First-principles data

We ran r2SCAN+rVV10//rev-vdW-DF2 on the step in which adsorbed CH2CHCH(CH2)O and adsorbed O react to give adsorbed CH2CCH(CH2)O and adsorbed OH on Ir(100) (remark: the same calculation in rev-vdW-DF2 missed its lab check) and found that its activation barrier from the separately adsorbed reactants is 1.21 eV. We ran rev-vdW-DF2 on the reaction Rh(CH2CHCH2)2* + H* → Rh(CH2CHCH2)* + CH3CHCH2* on Rh(100) (remark: this method missed its lab check; the saddle is only one stage's, and another may be higher; DFT didn't follow the whole path) and found that its activation barrier from the separately adsorbed reactants is 0.88 eV. We ran RPBE//rev-vdW-DF2 on the reaction Ru(cymene)(chd)* + O* → Ru(cyclo[CH2CHCHCHCHCH])(cymene)* + OH* on Ru(0001) precovered with 5.0 O per nm² (1.59 nm² cell, chd: 1,3-cyclohexadiene, cymene: p-cymene) and found that its activation barrier from the separately adsorbed reactants is 1.07 eV. When MoO2Cl2* + B* → MoO2Cl* + BCl* on Mo(110) predosed to 23.2 B per nm² (1.12 nm² surface supercell) is calculated with RPBE//rev-vdW-DF2 (remark: the barrier may be far too high, as the path may not begin at the reactant's lowest pose), the activation barrier from the separately adsorbed reactants is 1.23 eV and the energy of the transition state less that on the clean surface, both relative to the gas is 1.73 eV. We ran optB88-vdW//rev-vdW-DF2 on the surface step Hf(CH3)* + H* → Hf* + CH4* on the Hf/N-terminated HfN(100) surface (remark: the same calculation in rev-vdW-DF2 missed its lab check; the saddle is only one stage's, and another may be higher; a lower minimum lies just before the saddle; DFT didn't follow the whole path) and found that its activation barrier from the separately adsorbed reactants is 1.28 eV. When the step in which adsorbed Pt(CH3)2(CO)2 and adsorbed H react to give adsorbed Pt(CH3)(CO)2 and adsorbed CH4 on Pt(111) is calculated with r2SCAN+rVV10//rev-vdW-DF2 (remark: the same calculation in rev-vdW-DF2 missed its lab check), the activation barrier from the separately adsorbed reactants is 0.89 eV. When the elementary reaction ZrCl4(ads) + AlCl3(ads) → AlCl4(ads) + ZrCl3(ads) on the Al-terminated (110) surface of ZrAl3 (D0_23) is calculated with r2SCAN+rVV10//rev-vdW-DF2 (remark: the same calculation in rev-vdW-DF2 missed its lab check; a much lower path may exist; further bonds break past the saddle), the activation barrier from the separately adsorbed reactants is 2.05 eV. We ran RPBE//rev-vdW-DF2 on the surface reaction MoF6(ads) + SiI3(ads) → MoF5(ads) + SiFI3(ads) on Si-terminated Mo5Si3(110) (remark: the path may rise further; a much lower path may exist; only an estimate, as no saddle converged; further bonds break past the saddle) and found that its activation barrier from the separately adsorbed reactants is 0.87 eV. We ran r2SCAN+rVV10//rev-vdW-DF2 on the reaction MoO(OH)Br2* + H* → MoOBr2* + H2O* on Mo/Si-terminated tetragonal MoSi2(110) (remark: the same calculation in rev-vdW-DF2 missed its lab check; the saddle is only one stage's, and another may be higher; DFT didn't follow the whole path) and found that its activation barrier from the separately adsorbed reactants is 1.87 eV. When the reaction TaCp(NH)* + H* → Ta(NH)* + CpH* on N-terminated ε-TaN(10-11) is calculated with r2SCAN+rVV10//rev-vdW-DF2 (remark: the same calculation in rev-vdW-DF2 missed its lab check; the saddle has no imaginary mode on a rigid slab; the surface itself rearranges; the saddle is only one stage's, and another may be higher; DFT didn't follow the whole path; the saddle is mainly another motion than the bond's breaking), the activation barrier from the separately adsorbed reactants is 4.06 eV. When Al(CH3)2* + RuCl4* → Al(CH3)2Cl* + RuCl3* on RuAl(110) (Al/Ru termination) is calculated with r2SCAN+rVV10//rev-vdW-DF2 (remark: the same calculation in rev-vdW-DF2 missed its lab check; the slab's lower magnetic state isn't used), the activation barrier from the separately adsorbed reactants is 0.54 eV. We ran rev-vdW-DF2 on the reaction Ni(acac)2* + H* → Ni(acac)* + Hacac* on Ni/Si-terminated NiSi(010) (axes b < a < c) (Hacac: acetylacetone (enol), acac: acetylacetonate) (remark: this method missed its lab check; the surface itself rearranges; a lower minimum lies just before the saddle; only an estimate, as no saddle converged) and found that its activation barrier from the separately adsorbed reactants is 1.13 eV. When the reaction WCl5* + H* → WCl4* + HCl* on Si-terminated tetragonal WSi2(112) precovered with 7.2 H per nm² (1.24 nm² cell) is calculated with optB88-vdW//rev-vdW-DF2 (remark: the same calculation in rev-vdW-DF2 missed its lab check on clean surfaces' barriers; the layer rearranges into a higher form than its reference, and a lower one may exist; the barrier may be too low, as DFT didn't follow the whole path; DFT didn't follow the whole path), the activation barrier from the separately adsorbed reactants is 1.39 eV.